Task: estimate the rev-vdW-DF2 result for the band of the O-H stretch of OH bonded to Hf (the 2nd highest in wavenumber of 3 such; one mode per cell) at the reacting site before the step Hf-O-H* + SiH(NMe2)3 → Hf-O-SiH(NMe2)2* + HNMe2 (earlier: HfCl4 binds at O-H and loses Cl as HCl, then H2O replaces the grafted group's Cl with OH, releasing HCl (three times)) on α-cristobalite SiO2(101) with a single-silanol density of 4.9 nm⁻² (computational cell 1.6 nm² in area) (remark: not checked against measurements).
Answer: infrared intensity (per cell, field normal to the surface) 0.6 km/mol